{"compound": "monoclinic Sc4CPS2", "space_group": "P2/m", "method": "r2SCAN meta-GGA", "stiffness matrix element C11 [GPa]": 226, "stiffness matrix element C12 [GPa]": 57.5, "stiffness matrix element C13 [GPa]": 63.0, "stiffness matrix element C22 [GPa]": 228, "stiffness matrix element C23 [GPa]": 63.5, "stiffness matrix element C33 [GPa]": 210}